Calculated properties

| Compound | Space group | Method | V/N [A^3/atom] |
|---|---|---|---|
| Cs3RbK2Cl6 | #12 | r2SCAN+rVV10 | 36 |